Calculated properties

α-cristobalite SiO2(101) with 4.9 single silanols per nm², band of the bend of OH bonded to Si (the 2nd highest in wavenumber of 3 such; 2 modes per cell) at the reacting site after the step Si-O-H* + HfCl4 → Si-O-HfCl3* + HCl (earlier: SiCl4 binds at O-H and loses Cl as HCl, then H2O replaces the grafted group's Cl with OH, releasing HCl (three times)), 1.6 nm² cell by rev-vdW-DF2 (remark: such values missed their lab check in r2SCAN+rVV10; the product may have lower forms) → harmonic wavenumber (intensity-weighted mean) 1016 cm-1
ZnSe:Ga (F-43m, N_Ga = 6.9×10²⁰ cm⁻³, 3.12% of Zn sites), periodic charge-neutral doping, pristine r2SCAN lattice constants, SOC not included by TASK on r2SCAN geometries (remark: not checked against measurements; its carriers are neither clearly free nor bound) → shift of the valence band edge on doping (aligned at the host's cores) -0.021 eV, spectral weight kept by the valence band edge 99 %, share of the valence band edge on Ga 0.2 %, spin splitting of the valence band edge (minority minus majority) 0.012 eV
hexagonal La2O3 (P-3m1), Co on La's site, charge 0, spin 2, about Cs symmetry, nucleus: Co with 4 O at 1.83 to 1.95 Å, part of the defect and with the most spin by HSE06 → net spin on the atom (in its Voronoi cell) 3.113 electrons, net s spin on the atom (in its PAW sphere) 0.009 electrons, net p spin on the atom (in its PAW sphere) 0.056 electrons, net d spin on the atom (in its PAW sphere) 2.995 electrons
bilayer of boron phosphide on WSSe (S-W-Se from the bottom) midway between AbA Ba and AbA Cb stacking, stacking notation starts at the bottom, capitals mark anions, common in-plane lattice imposed on the layers by LDA (remark: not checked against measurements) → energy relative to AbA Ba stacking -3.91 meV per unit cell, interlayer spacing between the facing atomic planes 3.451 Å, electrostatic potential step (vacuum above minus below) 790.9 mV
GaN (space group P63mc) doped with 1.2×10²¹ cm⁻³ Hf (2.78% of the Ga sublattice), periodic charge-neutral doping, pristine r2SCAN lattice constants, SOC not included by r²SCAN (remark: not checked against measurements) → Fermi level above the conduction band edge 1.308 eV
unmodified GaN (10-10) surface, ordered monolayer of the phosphonic acid C7H9O3P (R-PO(OH)2 → RPO3H* + H*, R = benzyl, H* on a surface anion), areal density 3.04 nm⁻², 1-molecule supercell by rev-vdW-DF2 (remark: protons moved, so the layer isn't quite the equation's product) → mean number of bonds to the surface 2 per molecule, mean bond length from the molecule's O to the surface's Ga 1.85 Å
SiC (P63mc), Cr on Si's site at the C core of the basal 90° Shockley partial, 4H polytype, Burgers vector 1/3⟨1-100⟩, line along ⟨11-20⟩, glide plane (0001), core structure: glide set, with the single-period reconstruction, one defect per 12.3 Å of line by r²SCAN (remark: this method missed its lab check in Si) → binding energy to the dislocation (positive if they attract, charge 0) 0.99 eV, binding energy to the dislocation (positive if they attract, charge -1) 1.11 eV
rutile germanium(IV) oxide (P42/mnm), Al_{Ge}–Si_{Ge}, charge 0, spin 1/2, about Cs symmetry, nucleus: O with 1 Si at 1.78 Å and 2 Ge at 1.90 to 1.95 Å, 2.54 Å from the atom with the most spin, mean of 2 alike by HSE06 → isotropic ¹⁷O hyperfine coupling a -3.52 MHz, axial ¹⁷O hyperfine coupling b (A∥ = a + 2b) -5.80 MHz, quadrupole coupling eQVzz/h of ¹⁷O 6.94 MHz, field-gradient asymmetry η 0.07, net spin on the atom (in its Voronoi cell) 0.029 electrons, net s spin on the atom (in its PAW sphere) 0.001 electrons
orthorhombic GeAsSe (Pnna), O_{i} defect by HSE06 (remark: a charge may not be stable; a lower state may be missing; this method missed its lab check) → transition level below conduction band (0/-2) 0.12 eV
isolated Hf adatom at the B-type step (triangular microfacet) on Ag(111) by r2SCAN+rVV10 (remark: this method missed its lab check on barriers; a lower route may have been missed; the adatom is metastable, as it's lower once it enters or rearranges the surface) → hopping barrier on the upper terrace 0.050 eV, hopping barrier along the step's foot 0.366 eV, barrier for descending the step by a hop, from its upper edge 0.776 eV, Ehrlich-Schwoebel barrier by a hop (descent saddle less terrace saddle) 0.726 eV, barrier for descending the step by exchange, from its upper edge 0.064 eV, Ehrlich-Schwoebel barrier by exchange (descent saddle less terrace saddle) 0.013 eV
β-Si3N4(0001) termination carrying 6.0 NH2 + 6.0 NH per nm², C atom (in a molecule with no bond to the surface; bonded to N and 3 C; one of 2 alike) of intact adsorbed Mo(NtBu)2(NMe2)2, adsorbate coverage of 0.67 per nm² by HSE06 ΔSCF on r2SCAN+rVV10 geometries (remark: its lab check passed, but had no case like this) → core-level C 1s binding energy (from the vacuum level of the adsorbate-free surface, calibrated to one measured line) 290.73 eV
In monomer at a close-packed step on Cu(100) by RPBE → energy at the step's foot relative to the terrace -0.265 eV
gaseous BCl3(OH2), name: aquatrichloroboron by binary-encounter-Bethe (BEB) theory on G0W0 levels//ωB97X-D3(BJ) (remark: this method missed its lab check) → peak total electron-impact ionization cross section 14.6 Å²
reaction HfCpCl* → Hf(Cp)* + Cl* on Hf/N-terminated HfN(100) by rev-vdW-DF2 (remark: this method missed its lab check) → activation barrier from the adsorbed reactant 1.19 eV
rutile-type TiO2(110) slab with 5.2 HBr per nm² adsorbed on its originally bare surface, removal of one surface atom as H2O(g), lateral cell area of 1.15 nm² by RPBE//r2SCAN+rVV10 (remark: not checked against measurements; a rebuilt layer, which a real surface needn't reach; an upper bound; sensitive to the slab's thickness) → removal energy (at the easiest site found, with any ligands taken from the surface) 0.15 eV
2H-moly disulfide (P63/mmc), Nb_{Mo}–P_{S}, 2H phase, at the experimental lattice parameters, q = 0 by r²SCAN (remark: such values missed their lab check, which had only other elements) → initial-state S 2p binding-energy shift from the perfect crystal (one atom 2.5 Å from the defect's centre) -0.52 eV, initial-state Mo 3d binding-energy shift from the perfect crystal (mean over 2 atoms 2.5 Å from the defect's centre) -0.47 eV, initial-state S 2p binding-energy shift from the perfect crystal (mean over 2 atoms 2.6 Å from the defect's centre) -0.38 eV, initial-state S 2p binding-energy shift from the perfect crystal (mean over 2 atoms 3.4 Å from the defect's centre, the lower in value of 2 sorts there) -0.45 eV, initial-state S 2p binding-energy shift from the perfect crystal (mean over 2 atoms 3.4 Å from the defect's centre, the higher in value of 2 sorts there) -0.17 eV, initial-state Mo 3d binding-energy shift from the perfect crystal (one atom 3.4 Å from the defect's centre) -0.21 eV